DFT results

We ran r2SCAN+rVV10 on a single Ru adatom on monolayer MoTe2 (remark: this method missed its lab check on metal adatoms; one such structure, met by chance) and found that its adsorption energy from the isolated gas-phase atom, surface-incorporated or rearranged configuration is -4.134 eV.